Calculated properties

1. Nb4NiGe in P4/mcc, element: Ni: r2SCAN mean Ni 2p3/2 core-level shift due to screening -0.37 eV